DFT results

1. bare Ru(0001) slab, HfI4 adsorbed on a full inhibitor layer of pyridine (bound by pyridine → pyridine*; 2.5 per nm²), lateral cell area: 1.57 nm²: r2SCAN+rVV10 shortest distance from the molecule's I to an inhibitor's H 3.07 Å, height of the precursor's Hf relative to the undisturbed layer's topmost non-H atom 3.7 Å, net Bader charge of the adsorbed molecule 0.02 e
2. amorphous HfO2 with 6.7 OH/nm², HfI4 adsorbed on a full inhibitor layer of aniline (bound by aniline + OH* → C6H6N* + H2O; 4.2 per nm²), less one molecule per cell,, lateral cell area: 1.19 nm²: r2SCAN+rVV10 (remark: one patch of a glass that a learned potential made) shortest distance from the molecule's I to an inhibitor's H 2.99 Å, height of the precursor's Hf relative to the undisturbed layer's topmost non-H atom 0.1 Å, net Bader charge of the adsorbed molecule 0.05 e
3. bare W(110), HfI4 adsorbed on a full inhibitor layer of acetic acid (bound by AcOH → C2H3O2* + ½ H2; 7.4 per nm²), 1.48 nm² cell: r2SCAN+rVV10 shortest distance from the molecule's I to an inhibitor's H 3.29 Å, height of the precursor's Hf relative to the undisturbed layer's topmost non-H atom 4.2 Å, net Bader charge of the adsorbed molecule -0.11 e